First-principles data

B3LYP-D4/C-PCM gives Si-O bond breaking by H<sub>3</sub>PO<sub>4</sub> in the water-solvated Si(CH<sub>3</sub>)(OH)<sub>2</sub>-OSiH<sub>3</sub> cluster model of a low-permittivity organosilicate (1 extra explicit H2O, 1 M etchant, associative mechanism) (remark: this method missed its lab check) a free-energy increase ΔG at 25 °C between the two states identified by ωB97M-V as setting the barrier of 87.9 kJ/mol.
HSE06 gives a single O vacancy near where noncrystalline Al<sub>2</sub>O<sub>3</sub> meets the (11-20) face of ZnO (a-Al<sub>2</sub>O<sub>3</sub> side, 4.2 Å from interface 1, site with 3 Al nearest neighbors) (remark: one site in one model; this method missed its lab check) a 27Al isotropic hyperfine interaction at the main spin-bearing atom, charge state +1 of 527.8 MHz.
r2SCAN with half a core hole gives an O atom (neighbours Ga at 1.85 Å (which has 4 O), Ga at 1.88 Å (5 O), Zn at 2.02 Å (4 O)) in amorphous Ga-Zn oxide (Ga:Zn = 5:1) (defect-free, quenched sample 1, 1 eV broadening, energy scale calibrated to ZnO's measured peak) (remark: such values missed their lab check; a learned potential made the glass) an E<sub>onset</sub> (O K-edge, σ = 0.25 Mb) of 532.70 eV, a center of gravity of the O K-edge absorption from 528 to 548 eV of 539.09 eV, an O K-edge XANES peak energy (peak 1 of 3) of 534.7 eV, a position of the 2nd of 3 oxygen K-edge absorption peaks of 537.3 eV and an energy of the 3rd of 3 peaks in the O K-edge XAS spectrum of 541.6 eV.
r2SCAN ΔSCF on r2SCAN+rVV10 geometries gives a C atom (in C16H40N4Ta, which has no bond to the surface; bonded to N and 3 C) of reacted Ta(NtBu)(NEt2)3 (turned into C16H40N4Ta (with H from the slab, with no bond to the surface)) on Ru(0001), with a full layer of H in fcc hollows (coverage 0.63 per nm²) (remark: not checked against measurements; other products may be lower) an initial-state part of the C 1s shift (relative to C bonded to N and 3 C in gaseous Ta(NtBu)(NEt2)3, after adding the adsorbate-free surface's work function) of 2.18 eV.
r²SCAN predicts that cubic CuZn in Pm-3m (shear plane (112), shear direction [-1-11], remaining stresses zero) (remark: so low a stress is rough, and there may be a later peak) has a Cauchy shear stress τ under 1.4% shear deformation of 0.16 GPa, a Cauchy shear stress τ under 3.5% shear deformation of 0.43 GPa, a Cauchy shear stress τ under 4.4% shear deformation of 0.52 GPa, a Cauchy shear stress τ under 5.2% shear deformation of 0.59 GPa, a Cauchy shear stress τ under 5.7% shear deformation of 0.61 GPa and a Cauchy shear stress τ under 6.1% shear deformation of 0.59 GPa.
HSE06 + transition-state theory with a kT/h prefactor gives a Si dangling bond (backed by three Si, a centre of the Pb family) near the interface of SiO<sub>2</sub> on a Si(001) substrate (model #3) (0.9 Å into the Si from interface 1, total charge +1, reaction: Si-F → bare Si + F in a nearby bond) (remark: one path at one site in one model; more than one step, with one saddle converged; not checked against measurements) a log₁₀ k₋ (k₋ in s⁻¹) at 125 °C of -7.8 and a log₁₀ k₋ (k₋ in s⁻¹) at 400 °C of 0.9.
ωB97M-V//ωB97X-D3(BJ) gives gaseous Ru(cyclo[CH2CH2CHCHCH2CHCHCH])(CH2CHCH2)2 a 2S+1 (ground state) of 2.
harmonic transition-state theory on r2SCAN+rVV10//rev-vdW-DF2 predicts that N<sub>2</sub>O* → NO* + N* on Ir(111) precovered with 2.9 PF<sub>3</sub>/nm² (periodic surface cell of 1.03 square nanometres) (remark: the same calculation in rev-vdW-DF2 missed its lab check on clean surfaces' barriers; the barrier may be too high, as the path starts above the reactants' lowest state; the saddle has no imaginary mode on a rigid slab; an earlier saddle may be higher) has a lg(k<sub>fwd</sub>/s⁻¹) at 200 °C of 7.3, a lg(k<sub>fwd</sub>/s⁻¹) at 300 °C of 8.3, a lg(k<sub>fwd</sub>/s⁻¹) at 400 °C of 9.0, a log10 of the reverse rate constant in s⁻¹ at 300 °C, per site at unit coverages of -1.9 and a log₁₀ of the reaction probability per gas-surface collision at 300 °C, without blocking by the layer of -1.0.
r2SCAN ΔSCF predicts that an O atom (of a hydroxyl; neighbours In at 2.18 Å (which has 5 O), In at 2.30 Å (6 O), In at 2.31 Å (5 O); H at 0.973 Å; 0.97 Å from the defect) at an O vacancy holding two H (charge +2; as one H on metal and a hydroxyl; the missing O was bonded to 1 In, 2 Ga and 1 Zn; nearest metals Ga at 1.7 Å, Zn at 2.0 Å, In at 2.2 Å, Ga at 2.9 Å and In at 3.8 Å) in non-crystalline In–Ga–Zn oxide with [In]:[Ga]:[Zn] = 2:1:1 (remark: a learned potential made the glass; without the cell's charged background, about 0.2 eV higher per unit of positive charge) has an O 1s core-level binding energy shift relative to the O average in the defect-free film of 1.59 eV.
HSE06 on r2SCAN geometries gives a Zn atom (bonded to 4 O; 3.78 Å from the defect) at interstitial H (charge +1; as a hydroxyl; nearest metals Ga at 2.3 Å, Ga at 2.4 Å, Ga at 2.6 Å, Ga at 3.3 Å and Ga at 3.3 Å) in amorphous GaZnO_x (Ga/Zn = 2/1) (remark: such values missed their lab check; a learned potential made the glass) a QCC C_Q for Zn-67 of 44.4 MHz.
r²SCAN gives one boron atom introduced into the amorphous W<sub>2</sub>N structure (in one cell, at the most stable site, with nearby atoms W 2.14, W 2.21, W 2.32, W 2.34, W 2.37, W 2.59, W 2.60 Å away, without zero-point energy) (remark: not checked against measurements; a cell of the glass isn't fully settled; a learned potential made the glass) a minimum solution energy over sites, per atom, relative to α-rhombohedral B of -1.08 eV.
HSE06 on r2SCAN geometries gives interstitial Cu at the perfect screw dislocation in cubic cadmium telluride in F-43m (Burgers vector 1/2⟨110⟩, line along ⟨110⟩, core structure: shuffle set, in the middle of a six-membered ring, one defect per 18.5 Å of line) (remark: not checked against measurements) a most stable charge state at the dislocation core with the Fermi level at mid-gap of 1 e and a ground-state charge of the defect in bulk material away from the dislocation, E<sub>F</sub> at the middle of the band gap of 1 e.